First-principles data

the reaction Ir(acac)(CO)* → Ir(acac)* + CO* on Ir(100) (acac: acetylacetonate) was studied in optB88-vdW//rev-vdW-DF2 (remark: this method puts whole depositions too far uphill), where its reaction energy (each species adsorbed separately) equals -0.22 eV.

Within rev-vdW-DF2, *CHCHCHC + *O → *CCHCHC + *OH on Rh(100) (remark: not checked against measurements) is found to have a reaction energy (each species adsorbed separately) of -0.44 eV.